Simulation summary

With PET-OMat-S (machine-learned potential), we obtain for trigonal Fe$_5$Pd in P$\bar{3}$m1 a lowest Γ-point phonon frequency excluding acoustic modes (imaginary reported as negative) of 18.24 cm^-1. With SevenNet-l3i5 (machine-learned potential), we obtain for rhombohedral C$_7$Mo$_2$Ta$_3$V$_2$ in R3m a lowest Γ-point phonon frequency excluding acoustic modes (imaginary reported as negative) of -41.63 cm^-1. With HSE06+D3(BJ), we obtain for monoclinic C$_{10}$H$_6$O$_6$ in C2/c (at 3 gigapascals) a lowest Γ-point phonon frequency excluding acoustic modes (imaginary reported as negative) of 71.84 cm^-1. With DFT-r2SCAN, we obtain for β-CdO$_4$U (+2.4% uniaxial strain parallel to [001]) a lowest Γ-point phonon frequency excluding acoustic modes (imaginary reported as negative) of 88.50 cm^-1, an orientationally averaged electronic relative permittivity ε$_r$,∞ of 4.921 and a directionally averaged long-wavelength refractive index of 2.218.